formula & symmetry & method & remark & magnetization M [Bohr magnetons per atom] \\
\hline
hexagonal Mg3BN3 & - & r2SCANh & - & 0.0 \\
tetragonal Sb2OS2 & P4/nmm, #129 & HSE06+D3 & - & 0.0 \\
orthorhombic In3AsS2 & Immm, #71 & r2SCAN meta-GGA & - & 0.0 \\
orthorhombic Zr2Ni2Pd & Immm, #71 & r2SCAN meta-GGA & - & 0.0 \\
cubic Mg2Si & Fm-3m, #225 & r2SCANh & - & 0.0 \\
monoclinic Pa5Hf & C2/m, #12 & r2SCAN meta-GGA & - & 0.0 \\
geikielite (MgTiO3) & R-3, #148 & r2SCAN+rVV10 & - & 0.0 \\
rhombohedral TaV3O6 & R3, #146 & r2SCAN+U & - & 0.2 \\
monoclinic Ag2CuFeO4 & P2/m, #10 & r2SCAN+U & - & 0.0 \\
monoclinic KHgSbS3 & C2/c, #15 & r2SCAN meta-GGA & - & 0.0 \\
rhombohedral Y4In3 & R-3, #148 & r2SCAN meta-GGA & - & 0.0 \\
monoclinic Ti3GeO8 & P2/m, #10 & HSE06 hybrid DFT & - & 0.0 \\
hexagonal Ca5CuPb3 & P6_3/mcm, #193 & r2SCAN meta-GGA & - & 0.0 \\
Zr4SnSi3 & P21/m & r2SCAN meta-GGA & - & 0.0 \\
triclinic NaPTeO5 & P-1, #2 & r2SCAN meta-GGA & - & 0.0 \\
cubic Sc4Te3 & I-43d, #220 & r2SCAN meta-GGA & - & 0.0 \\
rhombohedral La2O & R-3m, #166 & rev-vdW-DF2 & the magnetic order is undecided & 0.0 \\
PaSc3Ru3 & R3m & r2SCAN meta-GGA & - & 0.0 \\
La2Zr2O7 pyrochlore & - & r2SCAN meta-GGA & - & 0.0 \\
orthorhombic Y3RuGe2 & Pnma, #62 & DFT (PBEsol) & - & 0.0 \\
Zr6Mn7 & C2/m & r2SCAN+rVV10 & the magnetic order is undecided & 0.2 \\
hexagonal Hf4SnC3 & P6_3/mmc, #194 & r2SCAN meta-GGA & - & 0.0 \\
rhombohedral Hf4C3O & R-3m, #166 & r2SCAN meta-GGA & - & 0.0 \\
tetragonal Ba5Sb3O & I4/mcm, #140 & r2SCAN meta-GGA & - & 0.0 \\